Calculations on MoCl$_5$* → MoCl$_4$* + Cl* on I-precovered, Si-terminated tetragonal MoSi$_2$(112) (5.6 I/nm²) (slab cell with a surface area of 1.24 nm²) with rev-vdW-DF2 (remark: the surface itself rearranges; the layer rearranges into a higher form than its reference, and a lower one may exist; the search may have missed a lower arrangement of the layer) yield a length of the breaking Mo-Cl bond in the transition state of 3.80 angstrom, a magnitude of the imaginary frequency at the transition state in the rigid-slab approximation of 17 1/cm, a q$_{Bader}$(ads) at the TS of -0.83 e and a ZPE correction to the forward barrier of 0.00 eV.
Calculations on MoO$_2$Cl$_2$(a) → MoO$_2$Cl(a) + Cl(a) on the Mo(321) surface with a preadsorbed boron density of 16.2 atoms/nm² (slab cell with a surface area of 1.11 nm²) with rev-vdW-DF2 (remark: the barrier may be far too high, as the path may not begin at the reactant's lowest pose; the search may have missed a lower arrangement of the layer) yield a length of the breaking Mo-Cl bond in the transition state of 3.23 angstrom, a magnitude of the imaginary frequency at the transition state in the rigid-slab approximation of 102 1/cm, a q$_{Bader}$(ads) at the TS of -1.36 e and a ZPE correction to the forward barrier of -0.02 eV.
Calculations on the splitting of surface-bound MoOCl$_4$ into adsorbed MoOCl$_3$ and one chlorine adatom on the silicon-terminated (110) face of Mo$_3$Si precovered with 17.7 molybdenum atoms per square nanometer (slab cell with a surface area of 1.35 nm²) with rev-vdW-DF2 yield a length of the breaking Mo-Cl bond in the transition state of 3.04 angstrom, a magnitude of the imaginary frequency at the transition state in the rigid-slab approximation of 45 1/cm, a q$_{Bader}$(ads) at the TS of -2.04 e and a ZPE correction to the forward barrier of -0.01 eV.